Calculated properties

formula & space group & method & remark & mixing energy relative to Sn2O3 and Sn2S3 in the C2/m structure [meV per atom] \\
\hline
Sn4S3O3 & Cm, monoclinic & rVV10 & doubtful: the cell and its end members may not have kept one structure & 80.75 \\
Sn2SO2 & Cm & rVV10 & doubtful: the cell and its end members may not have kept one structure & 46.86 \\